Zn segregated at the Σ5 (210)[001] symmetric tilt grain boundary in fcc Cu, on a Cu site at a distance of 1.1 Å from the grain boundary plane, 1 solute atom per 0.86 nm² of boundary; r2SCAN meta-GGA (remark: this method missed its lab check); solute segregation energy, referenced to a substitutional site in bulk Cu (negative values favour segregation) -0.09 eV